Simulation summary

## ZnInGaO4 (space group R3m), As on Zn's site, ordered model, charge +3, no free-carrier scattering, 1e20 defects/cm³, 300 K, relaxation-time approximation
r²SCAN + T-matrix and Boltzmann transport results
remark: this method missed its lab check on dopants that give free carriers; the defect's scattering is probably a little low; the real, disordered material conducts heat much less well
phonon mean free path (below which 50% of the heat is carried): 280 nm